{"compound": "isolated Ag adatom on Pd(111) at an A step (square microfacet)", "method": "PBEsol", "distance to the nearest Pd atom at the step's foot [Å]": 2.70, "q_Bader at the step foot [e]": 0.15, "magnitude of the Hirshfeld spin moment at the step's foot [Bohr magnetons]": 0.00}